Calculated properties

formula, symmetry, system, theory, remark, result
amorphous 1:1:4 indium-gallium-zinc oxide, -, "O atom (bonded to 1 In, 1 Ga and 1 Zn; 2.57 Å from the defect) at interstitial H (charge -1; as H on metal; nearest metals Ga at 1.6 Å, In at 2.2 Å, Zn at 2.5 Å, In at 3.4 Å and Ga at 3.5 Å)", DFT (r2SCAN), such values missed their lab check; a learned potential made the glass; usually not the lowest form at this charge; includes a lasting rearrangement of the glass, quadrupole coupling C_Q of ¹⁷O 5.27 MHz; field-gradient asymmetry η 0.30
amorphous InGaZnO4 cooled from the melt at 3 K/ps, -, "O atom (neighbours Zn at 1.92 Å (which has 4 O), Zn at 1.96 Å (4 O), In at 2.27 Å (5 O), In at 2.27 Å (6 O); 2.49 Å from the defect) at an O vacancy (charge +2; the missing O was bonded to 2 In and 1 Zn; nearest metals In at 2.2 Å, Zn at 2.5 Å, Ga at 2.9 Å, In at 3.4 Å and Zn at 3.5 Å)", HSE06 on r2SCAN geometries, "such values missed their lab check; a learned potential made the glass; the sign means little, as η is near 1", quadrupole coupling C_Q of ¹⁷O 4.21 MHz; field-gradient asymmetry η 0.96
Nb2GaC MAX phase, "P63/mmc, hexagonal", crystal structure from r2SCAN, r2SCAN + spin-orbit coupling, -, "product ρλ of resistivity and mean free path (constant mean free path, along a) 10.8 ×10⁻¹⁶ Ω m²; product ρλ of resistivity and mean free path (constant mean free path, along c) 25.6 ×10⁻¹⁶ Ω m²; product ρλ of resistivity and mean free path (constant mean free path, from the conductivity's mean over directions) 13.4 ×10⁻¹⁶ Ω m²"
Al-doped wurtzite Zn0.67Mg0.33O with Al on 8.33% of cation sites and charge-compensating vacancies on 4.17% of cation sites, -, "zero pressure, one Zn26Mg16Al4O48 SQS", hybrid DFT (HSE06), this method missed its lab check, theoretical band gap (counting any defect levels) 2.8 eV
SiO2 on Si0.75Ge0.25(110) pseudomorphic to Si, -, "Si dangling bond (backed by three Si, a centre of the Pb family) near the interface, 0.9 Å into the Si0.75Ge0.25 from interface 1, total charge 0, reaction: Si• + H2 → Si-H + H", RPBE + transition-state theory with a kT/h prefactor, "one path at one site in one model; the released atom ends up bonded, not free; the products have a lower arrangement; the same calculation in HSE06 missed its lab check", log10 of the zero-point-corrected reverse rate per second (at 125 °C) 8.1; log10 of the zero-point-corrected reverse rate per second (at 400 °C) 10.3
bare Co(0001), -, "C atom (bonded to H and 2 C; one of 3 alike) of intact adsorbed benzene, coverage 1.19 per nm²", r2SCAN ΔSCF on r2SCAN+rVV10 geometries, not checked against measurements, "core-level C 1s binding-energy shift (relative to C bonded to H and 2 C in gaseous C6H6, after adding the adsorbate-free surface's work function) -0.65 eV; initial-state part of the C 1s shift (relative to C bonded to H and 2 C in gaseous C6H6, after adding the adsorbate-free surface's work function) 2.38 eV; final-state (screening) part of the C 1s shift (relative to C bonded to H and 2 C in gaseous C6H6, after adding the adsorbate-free surface's work function) -3.03 eV"
β-Si3N4(0001) surface terminated with 6.0 NH2 and 6.0 NH per nm², -, "gain peak (mostly the symmetric N-H stretch of weakly hydrogen-bonded NH2 bonded to Si) in the infrared difference spectrum (after less before, reacting groups only, field normal to the surface, 20 cm-1 line width) of the step N-H* + SiMe3(NMe2) → N-SiMe2(NMe2)* + CH4, computational cell 1.5 nm² in area", r2SCAN+rVV10, such values missed their lab check in r2SCAN+rVV10; the product may have lower forms, harmonic wavenumber 3462 cm-1
Hf-substituted perovskite SrTiO3 (1 Hf on Ti sites per 4 formula units), -, "(111) film at 0% biaxial strain, space group P1, pseudocubic axes a ≤ b ≤ c, single domain at 0 K and fixed strain", DFT (PBEsol), "the same calculation in r2SCAN+rVV10 missed its lab check; for one orientation of the dopants; the cell is polar, so this may be a frozen ferroelectric's response; omits the quantum motion that keeps real SrTiO3 non-polar", lowest principal static permittivity 51.6; middle principal static permittivity 92.3; highest principal static permittivity 117
amorphous 1:2:1 indium-gallium-zinc oxide, -, "O atom (neighbours Ga at 1.88 Å (which has 4 O), Zn at 2.01 Å (4 O), In at 2.16 Å (5 O), In at 2.49 Å (7 O)), quenched sample no. 2, free of defects, convolved with a 1 eV broadening function, energies calibrated on the observed peak of ZnO", r2SCAN with a full core hole, such values missed their lab check; a learned potential made the glass, onset of the O K-edge absorption (where the cross-section reaches 0.25 Mb) 532.38 eV; centroid of the O K-edge absorption (over 528 to 548 eV) 538.12 eV; peak energy of the O K-edge absorption (1st of 2 peaks) 535.0 eV; peak energy of the O K-edge absorption (2nd of 2 peaks) 543.7 eV
reaction Ir(EtCp)(cod)* → Ir(cyclo[CCH2CH2CHCHCH2CH2CH])(EtCp)* + H* on Ir(111) precovered with 5.6 NH per nm², -, "1.61 nm² cell, cod: 1,5-cyclooctadiene", harmonic transition-state theory on RPBE//rev-vdW-DF2, "the layer has a lower arrangement that the search missed; the layer rearranges into a higher form than its reference, and a lower one may exist; the search may have missed a lower arrangement of the layer; may be too fast, as any rise to the separated fragments isn't counted; the reactant is unbound in this method, so this means little", log10 of the forward rate constant in s⁻¹ (200 °C) -6.3; log10 of the forward rate constant in s⁻¹ (300 °C) -2.9; log10 of the forward rate constant in s⁻¹ (400 °C) -0.5
reaction Si(CH3)2(N(C(CH3)(NCH3))(CH3))* → Me-amd* + Si(CH3)2* on Ru(0001), -, "Me-amd: N,N'-dimethylacetamidinate", optB88-vdW//rev-vdW-DF2, the same calculation in rev-vdW-DF2 missed its lab check, activation barrier from the adsorbed reactant 0.37 eV
O₂Si-back-bonded Si dangling bond near the SiO2/Si(111) interface, -, "1.4 Å into the amorphous SiO2 from interface 1, total charge 0, reaction: Si• + NH3 → Si-NH2 + H", LC-ωPBE, "one path at one site in one model; the released atom ends up bonded, not free; an end point may not be fully relaxed; the path dips below its end; not checked against measurements", energy of the final state relative to the neutral dangling bond alone and NH3 in the gas -0.61 eV
Si(100) (2×1) reconstructed surface with every dimer atom capped by one H, -, "reaction Si-H* + GeCl4 → Si-GeCl3* + HCl, 1.18 nm² periodic slab, gas held at 10 Pa", transition-state theory on HSE06-D3(BJ)//r2SCAN+rVV10, r2SCAN+rVV10 missed its lab check on sticking probabilities; other bonds change too; with estimated vibrations, log10 of the rate constant of the reaction from the adsorbed state in s⁻¹ (250 °C) -1.9
surface-hydroxylated α-Al2O3(1-102) with both non-bridging (4.1 nm⁻²) and bridging (4.1 nm⁻²) OH, -, "band of the O-H stretch of hydrogen-bonded OH bonded to three Al (5 modes per cell), computational cell 1.2 nm² in area", rev-vdW-DF2, not checked against measurements, "infrared intensity (per cell, field normal to the surface) 770 km/mol"
pristine Ag(111), -, "ordered monolayer of the carboxylic acid C5H10O2 (R-COOH → RCOO* + ½ H2, R = butyl), areal density 5.56 nm⁻², 2-molecule supercell", rev-vdW-DF2, this kind of calculation missed its lab check, "monolayer thickness (from the uncoated surface's top atom to the molecules', not counting H) 7.2 Å"
cubic Cu, "Fm-3m, cubic", "stretched along [111] with all other stress components relaxed to a constant 2 GPa hydrostatic tension, stress and strain in excess of their hydrostatic values", DFT (r2SCAN), past the first instability in r2SCAN, "transverse strain (along [1-10], at 22.5% tensile strain) -2.9 %; transverse strain (along [1-10], at 25% tensile strain) -3.1 %; transverse strain (along [1-10], at 27.5% tensile strain) -3.3 %"
reaction NiCl* → Ni* + Cl* on Al/Ni-terminated NiAl(110) precovered with 7.5 AlCl per nm², -, slab area 0.94 × 10⁻¹⁴ cm² per cell, rev-vdW-DF2, "this method missed its lab check on clean surfaces' barriers; the layer rearranges into a higher form than its reference, and a lower one may exist; the barrier may be far too high, as the top wasn't joined to the reactant; no saddle, as the path falls straight to the products", energy of the proposed path's top above the adsorbed reactant 0.74 eV
Al(111) with 5.4 Cl/nm² on the terrace, -, "etch step *AlCl + *Cl → AlCl2(g) (the Al is an adatom, and takes Cl from the terrace), periodic surface cell, 1.10 nm² in area", RPBE//r2SCAN+rVV10, not checked against measurements; another form of the site takes a further ligand with no barrier, "reaction energy (to the adsorbed products, before desorption) -0.46 eV"
amorphous In-Ga-Zn oxide (In:Ga:Zn = 2:1:1), -, "Ga atom (bonded to 4 O; 2.65 Å from the defect) at interstitial H (charge -1; as H on metal; nearest metals In at 1.8 Å, Ga at 2.6 Å, Zn at 2.7 Å, Zn at 2.7 Å and In at 2.7 Å)", DFT (r2SCAN), "such values missed their lab check; a learned potential made the glass; usually not the lowest form at this charge; includes a lasting rearrangement of the glass; the sign means little, as η is near 1", quadrupole coupling C_Q of ⁷¹Ga -12.6 MHz; field-gradient asymmetry η 0.97
gaseous Ru(dmpd)⁻, -, "anion of: (2,4-dimethylpentadienyl)ruthenium", ωB97M-V//ωB97X-D3(BJ), -, ground-state spin multiplicity 3
monoclinic HfO2, "P21/c, monoclinic", hafnium-site vanadium, DFT (r2SCAN), -, "distance from the V atom to its nearest neighbour, O (charge -2) 2.03 Å; displacement of the V atom from the lattice site (charge -2) 0.21 Å"
4H-SiC, -, "B_Si-C_i complex, 4H phase, q = +1, Si lattice site with 4 Si–C distances of 1.88–1.89 Å", DFT (r2SCAN), such values missed their lab check, "initial-state C 1s binding-energy shift from the perfect crystal (one atom 0.7 Å from the defect's centre) 2.83 eV; initial-state C 1s binding-energy shift from the perfect crystal (one atom 1.8 Å from the defect's centre) 1.60 eV; initial-state C 1s binding-energy shift from the perfect crystal (mean over 2 atoms 1.9 Å from the defect's centre, the lower in value of 2 sorts there) 0.62 eV; initial-state C 1s binding-energy shift from the perfect crystal (one atom 1.9 Å from the defect's centre, the higher in value of 2 sorts there) 1.58 eV; initial-state C 1s binding-energy shift from the perfect crystal (one atom 3.1 Å from the defect's centre) 0.42 eV; initial-state C 1s binding-energy shift from the perfect crystal (one atom 3.7 Å from the defect's centre) 0.26 eV"
reaction MoH2Cp2* → MoHCp2* + H* on Mo(110) precovered with 4.6 NH per nm², -, slab area 1.75 × 10⁻¹⁴ cm² per cell, rev-vdW-DF2, this method missed its lab check on clean surfaces' barriers, activation barrier from the adsorbed reactant 0.18 eV; energy of the transition state relative to the gas-phase reactant -3.67 eV
hydroxylated wurtzite ZnO(0001) (5.6 bridging OH nm⁻²), -, "reaction O-H* + InEt3 → O-InEt2* + C2H6 (first ligand exchange), slab model with a 1.08 nm² lateral cell", r2SCAN+rVV10, this method missed its lab check on barriers; the polar slab has an unscreened field, activation barrier (from an intermediate) 0.76 eV; transition-state energy (relative to the separated reactants) -1.31 eV; reverse barrier (from the adsorbed products) 1.28 eV